cubic VIr3 intermetallic (Pm-3m, no. 221), +1.5% strain applied along the [001] axis by optB88-vdW -> density of states within about 0.2 eV of the Fermi level 0.581 states/eV per atom, mean Fermi velocity 4.663 10⁵ m/s, energy relative to the unstrained cell 3.810 meV/atom, uniaxial stress, positive in tension 5.853 GPa
orthorhombic InAl2GaP2Bi2 (Amm2, no. 38) by HSE -> bulk modulus 58 GPa
tetragonal magnesium gallium selenide (I-42m, no. 121) by GGA-PBEsol -> formation energy -0.74 eV per atom
rhombohedral Sr7CaN4 (strontium calcium nitride) (R3m, no. 160) by HISS -> volume 29.1 Å³ per atom
In4P3Sb (I-42m) by GFN1-xTB (tight binding) (remark: without LO-TO splitting) -> highest zone-center phonon 337 cm⁻¹
orthorhombic SrMg2Au intermetallic (Cmcm, no. 63) by r2SCAN+SOC -> density of states within about 0.2 eV of the Fermi level 0.514 states/eV per atom
SrMnSn (P4/nmm) by GGA-PBEsol (remark: not the ground state) -> magnetic moment 1.30 μB per atom
hexagonal titanium monosulfide (P63/mmc, no. 194), +3% shear, axes [11-20] and [1-100] by r²SCAN -> lowest optical phonon at the zone centre (negative if imaginary) 240.2 cm⁻¹
orthorhombic Ta2PtPd intermetallic (Cmmm, no. 65), biaxially strained by +0.5% in the (001) plane by BEEF-vdW -> lowest optical phonon at the zone centre (negative if imaginary) 57.81 cm⁻¹
rhombohedral Ge3C4 (R3m, no. 160) by GGA-PBEsol -> volume 11.5 Å³ per atom
tetragonal HfSn3O8 (hafnium tin oxide) (P-4m2, no. 115), -1.5% strain applied along the [001] axis by r²SCAN -> lowest optical phonon at the zone centre (negative if imaginary) 45.24 cm⁻¹, mean electronic relative permittivity 3.778, long-wavelength refractive index (mean over directions) 1.944, birefringence (extraordinary less ordinary index) 0.021
tetragonal Ca2CuNiGe2 (calcium copper nickel germanide) (P-4m2, no. 115) by HSE -> lowest optical phonon at the zone centre (negative if imaginary) 65.30 cm⁻¹
orthorhombic PtSiS (Pca21, no. 29) by HSE -> calculated band gap 1.80 eV
trigonal CuRh2 intermetallic (P-3m1, no. 164) by HSE -> calculated band gap 0.00 eV
orthorhombic BaSrCuAs2 (barium strontium copper arsenide) (Cmc21, no. 36) by PET-OMat-S (machine-learned potential) (remark: doubtful: it relaxed to a cell whose proportions differ from the given one's by over 8%) -> volume 29.6 Å³ per atom
LiFeF4 (Cmmm), +1.6% uniaxial strain along [100], other dimensions held by r2SCAN+rVV10 -> magnetic moment 0.00 μB per atom
monoclinic Zr2GaC (zirconium gallium carbide) (C2/m, no. 12) by AM05 -> density of states within about 0.4 eV of the Fermi level 0.403 states/eV per atom
AlB2-type TaB2 (P6/mmm), +1.2% biaxial strain in the (10-10) plane by r²SCAN -> density of states within about 0.2 eV of the Fermi level 0.344 states/eV per atom, mean Fermi velocity 8.742 10⁵ m/s, energy relative to the unstrained cell 5.256 meV/atom, mean in-plane stress, positive in tension 7.683 GPa
rutile tin dioxide, biaxially strained by +1% in the (100) plane by rigid-ion Morse (force field) -> energy relative to the unstrained cell 2.384 meV/atom, mean in-plane stress, positive in tension 3.170 GPa
NaSnP (R3m) by GGA-PBEsol -> formation energy -0.29 eV per atom
AgAuCuSbSe4 (I-4) by PBEsol+D3 (remark: doubtful: it includes the strain energy of another functional's geometry) -> energy of mixing from Ag2CuSbSe4 and Au2CuSbSe4 in the I-42m structure 2.271 meV/atom
monoclinic Pd2Cl3F5 (Cm, no. 8) by GGA-PBEsol -> density of states within about 0.4 eV of the Fermi level 0.668 states/eV per atom, highest zone-centre vibration of the computed cell 616.2 cm⁻¹, energy of mixing from PdF4 and PdCl4 in the I41md structure 19.78 meV/atom
B3 aluminum antimonide, -2% strain applied along the [111] axis by HSE -> calculated smallest direct gap 2.124 eV; vs measured: unstrained AlSb (zincblende, F-43m): smallest direct gap 2.4 eV
tetragonal TiCu2Al3 intermetallic (P4/mmm, no. 123) by r²SCAN -> resistivity times mean free path, ρλ (along c) 11.45 10⁻¹⁶ Ω m²